Formula; Case; Theory; Remark; Result
otherwise H-covered Si(001)-2×1; reaction Cl* + H* → HCl(g) (recombinative desorption) with one atom from each of two neighbouring top atoms that aren't dimerised (GeH-Cl and GeH-H), 2.36 nm² cell; r2SCAN+rVV10; the surface rearranged as it relaxed; "ZPVE correction to the activation barrier -0.09 eV; zero-point vibrational energy (ZPVE) correction to the reaction energy for forming the separated products -0.06 eV"
amorphous SiO2 slab with an areal density of 4.1 OH per nm²; "etch step (*O)SiF3 + H2O(g) → *OH + SiF3(OH)(g) (H2O breaking the last Si-O back bond; once the site has reacted with 2 HF), Si site with initial d(Si–F) = 1.56, 1.57, 1.57 Å and d(Si–O) = 1.60 Å, 1.45 nm² supercell"; r2SCAN+rVV10; "one patch of a glass that a learned potential made; one site of one small amorphous model; the surface is metastable, as it has a lower form"; "ZPE correction to the activation energy from the adsorbed state -0.14 eV; zero-point correction to the apparent activation barrier, measured from the separated reactants 0.00 eV; ZPVE correction to the adsorption energy before reaction 0.14 eV; zero-point contribution to the reaction energy with reactants and products both at infinite separation 0.05 eV"